capture of a free electron by vapor-phase SiF2(NiPr2) with dissociation to SiF2⁻ + NiPr2; r²SCAN-D4//ωB97X-D3(BJ) (remark: not checked against measurements); thermodynamic threshold (T = 0 K) 1.61 eV
the gas-phase dissociative electron attachment e⁻ + AlCl(OMe) → AlCl + OCH3⁻; PBE0-D3(BJ)//ωB97X-D3(BJ) (remark: not checked against measurements); thermodynamic threshold (T = 0 K) 1.37 eV
dissociative electron attachment to gas-phase BHI yielding I⁻ and BH; PBE0-D3(BJ)//ωB97X-D3(BJ) (remark: not checked against measurements); thermodynamic threshold (T = 0 K) 0.23 eV
gas-phase dissociative ionization e⁻ + Et2O → OEt⁺ (rearranged) + C2H5 + 2 e⁻, parent molecule: diethyl ether; CCSD(T)//ωB97X-D3(BJ); thermodynamic threshold (T = 0 K) 9.93 eV